We ran PBEsol ΔSCF on r2SCAN geometries on a Ta atom (bonded to 1 H at 1.75 Å and 5 N at 2.13 to 2.34 Å; bonded to the added H; 4.5 Å into the electrode from the electrode's other outer plane) at interstitial H (3.2 Å into the electrode from the electrode's outer plane) in a stack of amorphous HfO2 between TaN(001) electrodes with 4.8 more O per nm² (remark: atoms' shifts narrowly missed their lab check; one small model of the interface; the stack has a lower, rebuilt form) and found that its E_B^F(Ta 4f, solid) − E_B^V(Ta 4f, TaF₅ gas) is -11.51 eV, its ΔBE of Ta 4f (reference: mean line inside the electrode, defect absent) is -0.12 eV, its Ta 4f initial-state shift with respect to the average binding energy in the electrode interior of the defect-free stack is -0.24 eV and its total minus initial-state Ta 4f core-level shift, both measured from the mean line inside the electrode in the defect-free model is 0.12 eV.